Simulation summary

reaction Hf(N(CH3)2)2Cp(NH)* + H* → Hf(N(CH3)2)Cp(NH)* + HN(CH3)2* on Hf/N-terminated HfN(100) | RPBE//rev-vdW-DF2 (remark: the barrier may be far too high, as the path may not begin at the reactant's lowest pose) | activation energy relative to the separately adsorbed reactants: 1.95 eV
reaction Rh(cod)(Cp)* + O* → Rh(Cp)* + cyclo[CH(O)CH2CH2CHCHCH2CH2CH]* on Rh(111) precovered with 5.1 O per nm², 1.57 nm² cell, cod: 1,5-cyclooctadiene | rev-vdW-DF2 (remark: this method missed its lab check on clean surfaces' barriers; the barrier may be too high, as the path starts above the reactants' lowest state; only an estimate, as no saddle converged) | activation energy relative to the separately adsorbed reactants: 3.09 eV
the reaction Ir(EtCp)(chd)* + O* → Ir(chd)* + cyclo[C(CH2CH3)(O)CHCHCHCH]* on Ir(211) precovered with 7.7 O per nm², 1.82 nm² cell, chd: 1,3-cyclohexadiene | r2SCAN+rVV10//rev-vdW-DF2 (remark: the same calculation in rev-vdW-DF2 missed its lab check on clean surfaces' barriers; an adsorbate's ring lies on the surface, and has nearly left its metal; the path may rise further; only an estimate, as no saddle converged) | activation energy relative to the separately adsorbed reactants: 3.35 eV
reaction Ru(Me-amd)2(CO)2* + H* → Ru(Me-amd)(CO)2* + HMe-amd* on Ru(0001), HMe-amd: N,N'-dimethylacetamidine, Me-amd: N,N'-dimethylacetamidinate | RPBE//rev-vdW-DF2 (remark: the saddle is only one stage's, and another may be higher; the barrier may be far too high, as the path may not begin at the reactant's lowest pose; DFT didn't follow the whole path) | activation energy relative to the separately adsorbed reactants: 1.24 eV
the reaction Co(CH2CHCH2)(CO)3* + H* → Co(CO)3* + CH3CHCH2* on Co/Si-terminated CoSi(100) precovered with 15.4 H per nm², 1.56 nm² cell | RPBE//rev-vdW-DF2 (remark: an adsorbed state may be short-lived; the barrier may be too low, as DFT didn't follow the whole path; only an estimate, as no saddle converged; further bonds break past the saddle) | activation energy relative to the separately adsorbed reactants: 0.70 eV
I abstraction by adsorbed Al(N(CH3)2)3 from CuI* to form Al(N(CH3)2)3I* and Cu* over θ phase CuAl2(101) terminated by Al and Cu | RPBE//rev-vdW-DF2 (remark: the path may rise further; only an estimate, as no saddle converged) | activation energy relative to the separately adsorbed reactants: 1.31 eV
step MoO2Cl2* + B* → MoO2Cl* + BCl* on Mo(110) with a preadsorbed B coverage of 23.2 nm⁻², supercell area of 1.12 nm² | optB88-vdW//rev-vdW-DF2 (remark: the same calculation in rev-vdW-DF2 missed its lab check on clean surfaces' barriers; the barrier may be far too high, as the path may not begin at the reactant's lowest pose) | activation energy relative to the separately adsorbed reactants: 1.14 eV | transition-state destabilization relative to the clean surface, both energies referenced to the gas (positive = less stable): 2.47 eV
reaction of adsorbed HI with adsorbed O to give adsorbed OH and adsorbed I on the Si-terminated (110) surface of Mo5Si3 | rev-vdW-DF2 (remark: this method missed its lab check) | activation energy relative to the separately adsorbed reactants: 0.25 eV
surface reaction Al(CH3CH(CH2)CH3)2(ads) + RuCl4(ads) → Al(CH3CH(CH2)CH3)2Cl(ads) + RuCl3(ads) on Al/Ru-terminated RuAl(110) | r2SCAN+rVV10//rev-vdW-DF2 (remark: the same calculation in rev-vdW-DF2 missed its lab check; the slab's lower magnetic state isn't used) | activation energy relative to the separately adsorbed reactants: 0.81 eV
reaction Ti(CH3)2Cp2* + H* → Ti(CH3)Cp2* + CH4* on Si/Ti-terminated C54-TiSi2(131) (axes a < b < c) | RPBE//rev-vdW-DF2 (remark: only an estimate, as no saddle converged) | activation energy relative to the separately adsorbed reactants: 0.61 eV
ZrCl4* + AlCl3* → AlCl4* + ZrCl3* on the Al-terminated (110) surface of D0₂₃ ZrAl3 | rev-vdW-DF2 (remark: this method missed its lab check; a much lower path may exist; further bonds break past the saddle) | activation energy relative to the separately adsorbed reactants: 1.86 eV
reaction SiF* + H* → HF* + Si* on Si-terminated ZrSi2(021) (axes c < a < b) | r2SCAN+rVV10//rev-vdW-DF2 (remark: the same calculation in rev-vdW-DF2 missed its lab check) | activation energy relative to the separately adsorbed reactants: 2.56 eV
reaction Ti(N(CH3)2)2Cl2* + Si* → Ti(N(CH3)2)2Cl* + SiCl* on Si/Ti-terminated Ti5Si3(0001) | r2SCAN+rVV10//rev-vdW-DF2 (remark: the same calculation in rev-vdW-DF2 missed its lab check; run without spin, with rev-vdW-DF2's change with spin added; the program warned about an electronic state; the barrier may be far too high, as the path may not begin at the reactant's lowest pose; only an estimate, as no saddle converged) | activation energy relative to the separately adsorbed reactants: 1.11 eV
the reaction SiCH3* + H* → CH4* + Si* on Si-terminated HfSi(210) (axes b < c < a) | optB88-vdW//rev-vdW-DF2 (remark: the same calculation in rev-vdW-DF2 missed its lab check; a lower path, on which other bonds change too, may exist) | activation energy relative to the separately adsorbed reactants: 1.97 eV
the reaction MoCl4* + H* → MoCl3* + HCl* on Si-terminated tetragonal MoSi2(112) precovered with 7.3 H per nm², 1.24 nm² cell | r2SCAN+rVV10//rev-vdW-DF2 (remark: the same calculation in rev-vdW-DF2 missed its lab check on clean surfaces' barriers; the barrier may be too high, as the path starts above the reactants' lowest state; the surface itself rearranges; the layer rearranges into a higher form than its reference, and a lower one may exist; the barrier may be too low, as DFT didn't follow the whole path; only an estimate, as no saddle converged) | activation energy relative to the separately adsorbed reactants: 1.87 eV | transition-state destabilization relative to the clean surface, both energies referenced to the gas (positive = less stable): 1.13 eV
reaction Rh(CH2CHCH2)(CO)2* + H* → Rh(CO)2* + CH3CHCH2* on Si-terminated MnP-type RhSi(011) (axes b < a < c) precovered with 12.6 H per nm², supercell area of 1.58 nm² | r2SCAN+rVV10//rev-vdW-DF2 (remark: the same calculation in rev-vdW-DF2 missed its lab check on clean surfaces' barriers; the layer rearranges into a higher form than its reference, and a lower one may exist; the barrier may be too low, as DFT didn't follow the whole path; DFT didn't follow the whole path) | activation energy relative to the separately adsorbed reactants: 1.15 eV
surface step PtF6* + H* → PtF5* + HF* on the (111) face of platinum | optB88-vdW//rev-vdW-DF2 (remark: the same calculation in rev-vdW-DF2 missed its lab check; the path may rise further; only an estimate, as no saddle converged) | activation energy relative to the separately adsorbed reactants: 0.45 eV
the reaction BH3* + Cl* → BH2* + HCl* on W(110) | optB88-vdW//rev-vdW-DF2 (remark: the same calculation in rev-vdW-DF2 missed its lab check) | activation energy relative to the separately adsorbed reactants: 2.31 eV
the reaction Mo((CH3)3CN)2(N(CH3)2)2* + H* → Mo((CH3)3CN)2(N(CH3)2)* + HN(CH3)2* on Si-terminated Mo3Si(110) | optB88-vdW//rev-vdW-DF2 (remark: the same calculation in rev-vdW-DF2 missed its lab check; a lower path, on which other bonds change too, may exist) | activation energy relative to the separately adsorbed reactants: 1.30 eV
Mo(OH)Cl4* + H* → MoCl4* + H2O* on the Mo/N-terminated β-Mo2N(001) surface | r2SCAN+rVV10//rev-vdW-DF2 (remark: the same calculation in rev-vdW-DF2 missed its lab check; may include the slab's own magnetism; only an estimate, as no saddle converged) | activation energy relative to the separately adsorbed reactants: 1.92 eV
reaction Cu(dmap)2* + H* → Cu(dmap)* + Hdmap* on Al/Cu-terminated η2-CuAl(001) (axes b < c < a), Hdmap: 1-dimethylamino-2-propanol, dmap: 1-dimethylamino-2-propoxide | RPBE//rev-vdW-DF2 | activation energy relative to the separately adsorbed reactants: 1.50 eV
the reaction CoCl2* + Si* → CoCl* + SiCl* on Si-terminated CoSi2(111) precovered with 16.1 Si per nm², 1.12 nm² cell | RPBE//rev-vdW-DF2 (remark: it may split as it lands; the barrier may be too low, as DFT didn't follow the whole path; DFT didn't follow the whole path) | activation energy relative to the separately adsorbed reactants: 0.20 eV
reaction CoCp(CO)2* + O* → Co(CO)2* + cyclo[CH(O)CHCHCHCH]* on Co(0001) | optB88-vdW//rev-vdW-DF2 (remark: the same calculation in rev-vdW-DF2 missed its lab check; the path may rise further; a lower path, on which other bonds change too, may exist; only an estimate, as no saddle converged) | activation energy relative to the separately adsorbed reactants: 2.90 eV
the reaction Ni(tmeda)Cl* + Al(CH3)3Cl* → Ni(tmeda)(CH3)Cl* + Al(CH3)2Cl* on Al-terminated NiAl(100), tmeda: tetramethylethylenediamine | rev-vdW-DF2 (remark: this method missed its lab check; a bond is so stretched that an adsorbate may be little more than its pieces; close to its periodic image, so may depend on the cell's size; the barrier may be far too high, as the path may not begin at the reactant's lowest pose; only an estimate, as no saddle converged) | activation energy relative to the separately adsorbed reactants: 0.91 eV
RhH(PF3)2* + H* -> Rh(PF3)2* + H2* on Al/Rh-terminated RhAl (110) | rev-vdW-DF2 (remark: this method missed its lab check; only an estimate, as no saddle converged) | activation energy relative to the separately adsorbed reactants: 0.34 eV
reaction ScBr* + H* → Sc* + HBr* on Sc/Si-terminated ScSi(010) (axes c < a < b) | rev-vdW-DF2 (remark: this method missed its lab check; the path's real top is probably higher; a lower minimum lies just before the saddle; only an estimate, as no saddle converged; the top lies below the separated reactants or products) | activation energy relative to the separately adsorbed reactants: 3.05 eV
Ti(CH3)Cl3(a) + H(a) → Ti(CH3)Cl2(a) + HCl(a) on Al3Ti(110) (Al-terminated) | RPBE//rev-vdW-DF2 (remark: DFT didn't follow the whole path) | activation energy relative to the separately adsorbed reactants: 1.62 eV